trigonal Mg2HgS2Se (P3m1, no. 156)
functional: PET-OMat-S (machine-learned potential)
atomic volume: 26 A^3/atom

wurtzite BeTe (P63mc, no. 186)
functional: GGA-PBE
Hill shear modulus: 40.12 GPa
Young's modulus (Voigt–Reuss–Hill average): 97.43 GPa
second-order elastic constant C11: 115.0 GPa
second-order elastic constant C12: 32.64 GPa
second-order elastic constant C13: 20.99 GPa

4H-Ge, +2% biaxial strain parallel to (0001)
functional: GGA-PBEsol
out-of-plane strain ε_⊥ for the (0001) orientation: -0.799 %

orthorhombic GaCu3Ni3Ta (Pmmm, no. 47), 12 GPa
functional: AM05
density of states within about 0.2 eV of the Fermi energy: 0.898 states/eV per atom